crystal  space group  case  theory  remark  result
CdI2-type HfS2  -  Va_{Hf}  r²SCAN+rVV10 with HSE06 band edges  -  charge-state transition level (+2/0) referenced to the VBM 0.43 eV; charge-state transition level (+2/0) under the CBM 1.43 eV; charge-state transition level (0/−2) referenced to the VBM 0.93 eV; charge-state transition level (0/−2) under the CBM 0.93 eV; charge-state transition level (−2/−4) referenced to the VBM 1.21 eV; charge-state transition level (−2/−4) under the CBM 0.65 eV
chalcopyrite MgGeAs2(101) surface  -  terminated by a half-occupied layer of As, with Mg beneath, from the bulk band edges  DFT-r2SCAN  -  ionization potential 4.63 eV
Ga2 Hf1  I41/amd, No. 141  Va_{Hf}^{0}, hafnium-rich environment  DFT-r2SCAN  -  formation enthalpy 1.95 eV
cubic Mg2Si  -  Al_{Si}, optimal growth conditions for forming the defect  r²SCAN with HSE06 band edges  -  E_form (EF at midgap) 1.01 eV
wurtzite GaN  P63mc  Sn on Ga's site next to interstitial H  DFT-HSE06  -  defect magnetic moment μ in the q = +2 state 0 μ_B; defect magnetic moment μ in the q = 0 state 0 μ_B
rock salt LiF  -  migration of the Li vacancy, singly negative  RPA+ on r²SCAN's orbitals  -  hopping barrier ΔEm for the shortest site-to-site jump (2.82 Å) 0.68 eV
Au1 Ba1 La1 Se2 Te1  Cmcm, No. 63  Va_{Se}  r²SCAN+rVV10 with HSE06 band edges  further charges may be stable  charge-state transition level (+2/0) referenced to the VBM 0.22 eV; charge-state transition level (+2/0) under the CBM 1.54 eV
Al1 Fe4 Si2 V1(0001) surface  R-3m, No. 166  terminated by a half-occupied layer of Fe, with Si beneath  DFT-r2SCAN  -  WF 4.51 eV
Mg1 Y1 Zn1  P-62m, No. 189  Va_{Mg}^{0}, magnesium-rich environment  DFT-r2SCAN  ends as Zn on Mg's site beside a vacancy of Zn  formation enthalpy 1.09 eV
Co2 Ho1 Si2(001) surface  I4/mmm, No. 139  Ho-terminated, with Si beneath  DFT-r2SCAN  -  WF 2.93 eV
NiAs-type RhTe  -  dilute-limit Ga incorporation  DFT-r2SCAN  it replaces Te; with a chemical potential of -0.73 eV for the replaced atom  solution energy relative to the elemental solute -1.20 eV
B6 Co21 Ge2(111) surface  Fm-3m, No. 225  Co-terminated, with Ge beneath  DFT-r2SCAN  -  WF 4.75 eV